Simulation summary

Compound, Symmetry, System, Theory, Remark, Result
diamond-cubic Ge, Fd-3m, "Mn on Ge's site, in its lowest form at each charge", hybrid DFT (HSE06), it may have changed its form, transition level above the valence band top at -1% strain under uniaxial stress along [110] in the most favourable orientation (-1/-2) 0.359 eV
BN, "F-43m, #216", "B-on-N antisite defect, ground-state configuration in each charge state", hybrid DFT (HSE06), the spin is unsure; it may have changed its form; not checked against measurements, transition level above the valence band top at -1% strain under uniaxial stress along [110] in the most favourable orientation (0/-1) 2.450 eV